Calculated properties

PBEsol gives monoclinic Sn5Se5S (C2/m) a DOS within ~0.4 eV of EF of 0.411 states/eV per atom.

r2SCAN+SOC gives trigonal MoNbZrN3 (P-3m1) a DOS within ~0.4 eV of EF of 0.397 states/eV per atom.

optPBE-vdW predicts that a Pb substitutional on Nb (6-fold site) in tetragonal Nb3Si2 (P4/mbm) (1 of 18 replaced) has a DOS within ~0.4 eV of EF of 0.569 states/eV per atom.

HSE06 gives a neutral vacancy on the Ba sublattice in hexagonal Ga2CaBaSi2 (P63/mmc) (periodic cell with 36 atoms) a DOS within ~0.4 eV of EF of 0.289 states/eV per atom.

r²SCAN predicts that a Sc substitutional on Y in cubic Ga12PdY4 (Im-3m) (Sc doping level: 12.5%) (remark: doubtful) has a DOS within ~0.4 eV of EF of 0.236 states/eV per atom.

r2SCAN+rVV10 gives a Co substitutional on Cr (13-fold site) in tetragonal RhCr5 (P4/mmm) (1 of 20 replaced) (remark: doubtful) a DOS within ~0.4 eV of EF of 0.610 states/eV per atom, a spin polarisation of the electronic states near the Fermi level of 64.89 %, a total spin moment ms of the cell of 11.82 μB and a max. atomic spin moment ms of 2.783 μB.

r²SCAN gives Gd substituting for Cd in CdO (Fm-3m) (1 in 16) a DOS within ~0.4 eV of EF of 0.038 states/eV per atom, a spin polarisation of the electronic states near the Fermi level of -0.02 %, a total spin moment ms of the cell of 6.998 μB and a max. atomic spin moment ms of 6.857 μB.

HSE06 predicts that tetragonal Ga8Pt5NiSr2 (I4/mmm) (two dopants in close proximity) (remark: doubtful) has a DOS within ~0.4 eV of EF of 0.333 states/eV per atom.

PBEsol gives SrPdZnGe2 (I-4m2) a DOS within ~0.4 eV of EF of 0.334 states/eV per atom.

WC predicts that a neutral vacancy on the N sublattice in tetragonal TiHfN2 (I41/amd) (periodic cell with 32 atoms) has a DOS within ~0.4 eV of EF of 0.401 states/eV per atom.

r²SCAN predicts that a neutral vacancy on the Cu sublattice (site 1 of 5) in orthorhombic Cu5Ni (Amm2) (periodic cell with 36 atoms) has a DOS within ~0.4 eV of EF of 0.524 states/eV per atom.

r²SCAN gives neutral Ca on the Au site (site 4 of 5) in orthorhombic Au10CaBa (Pmmm) (periodic cell with 24 atoms) a DOS within ~0.4 eV of EF of 0.389 states/eV per atom.